First-principles data

a-InGaZnO$_4$, Ga atom (bonded to 4 O; 2.59 Å from the defect) at an O vacancy holding one H (charge -1; as H on metal; the missing O was bonded to 1 In, 1 Ga and 1 Zn; nearest metals Zn at 1.7 Å, In at 1.9 Å, Ga at 2.3 Å, Ga at 2.6 Å and Ga at 3.1 Å) / LAK on r²SCAN geometries (remark: such values missed their lab check; a learned potential made the glass; it may ionize in a larger cell; metals trap two of the electrons, and in HSE06 such forms are almost never as stable as charge +1) / ⁷¹Ga quadrupole coupling C_Q (eQV_zz/h): -19.3 MHz
a single Al adatom on Pt(111) under 3% of biaxial tension / transition-state theory on r²SCAN+rVV10 with PBEsol's prefactor (remark: not checked against measurements; the slab's magnetism may be an artefact; the prefactor is assumed, and may be tenfold off) / adatom-surface atom exchange rate per path at 25 °C: 12 s⁻¹ / adatom-surface atom exchange rate per path at 100 °C: 2600 s⁻¹ / adatom-surface atom exchange rate per path at 250 °C: 1.2e+06 s⁻¹ / adatom-surface atom exchange rate per path at 400 °C: 3.7e+07 s⁻¹
BN (F-43m), Be on B's site next to a vacancy of N, charge +1, spin 1/2, about C3v symmetry, nucleus: B with 4 N at 1.55 to 1.57 Å, 2.57 Å from the atom with the most spin, mean of 3 alike, the lower in isotropic coupling's size of 2 such / r²SCAN on HSE06 geometries (remark: in a test radical the isotropic part was over 25% off the all-electron value) / isotropic component of the boron-11 hyperfine interaction: 3.01 MHz / ¹¹B anisotropic hyperfine constant b (A∥ = a + 2b): 0.75 MHz
ZnEt2 adsorbed on fluorinated α-Al2O3(1-102), with 8.2 terminal F and 8.2 bridging F per nm², coverage 0.82 per nm², intact / r²SCAN+rVV10 (remark: the surface is metastable, as it has a lower form; at best metastable, as a reacted form is lower in r2SCAN+rVV10) / smallest interatomic distance between non-bonded adsorbate Zn and surface F atoms: 2.71 angstrom